Computed values

Compound	Space group	Functional	Remark	Result
triclinic Al6AsP3Sb2	P1	DFT (r2SCAN)	-	hole mass (harmonic mean over directions) 0.400 m_e
orthorhombic Cu2GaInS2Se2	Fmm2	DFT (r2SCAN)	-	hole mass (harmonic mean over directions) 0.268 m_e; highest zone-centre vibration of the computed cell 328.7 cm⁻¹; energy of mixing from Cu2InGaS4 and Cu2InGaSe4 in the I-42m structure 7.098 meV/atom
monoclinic O8SnSr4Ti	C2/m	SG4	doubtful	hole mass (harmonic mean over directions) 1.523 m_e
monoclinic Cd5S4Se2Zn	Cm	HLE17	-	hole mass (harmonic mean over directions) 0.551 m_e
tetragonal GaLi2Te4Y	I-4	DFT-LDA	doubtful	hole mass (harmonic mean over directions) 2.150 m_e
monoclinic Cd2MgSeTe2	Cm	DFT (PBEsol)	-	hole mass (harmonic mean over directions) 0.237 m_e; shear modulus (Hill average) 13.62 GPa; Young's modulus (Hill average) 36.95 GPa; Poisson's ratio (Hill average) 0.356; longitudinal speed of sound in a polycrystal 3.461 km/s
tetragonal HfO8Si2Sn	I-4m2	SG4	-	hole mass (harmonic mean over directions) 2.267 m_e
trigonal Cu2LaO4Y	P-3m1	TM	doubtful	hole mass (harmonic mean over directions) 2.657 m_e
monoclinic Br4K2Sn	C2/m	rev-vdW-DF2	doubtful: it relaxed to a cell whose proportions differ from the given one's by over 8%	hole mass (harmonic mean over directions) 1.252 m_e; shear modulus (Hill average) 7.21 GPa; Young's modulus (Hill average) 18.72 GPa; Poisson's ratio (Hill average) 0.299; longitudinal speed of sound in a polycrystal 2.671 km/s
rhombohedral AlSbTeZn	R3m	DFT (r2SCAN)	-	hole mass (harmonic mean over directions) 0.218 m_e
tetragonal AuO4Sb	I-4	optB88-vdW	-	hole mass (harmonic mean over directions) 2.476 m_e
monoclinic Br3Cl3Cs2Pb2	Cm	DFT (r2SCAN)	-	hole mass (harmonic mean over directions) 0.753 m_e; highest zone-centre vibration of the computed cell 188.3 cm⁻¹; energy of mixing from CsPbBr3 and CsPbCl3 in the Cmcm structure 3.158 meV/atom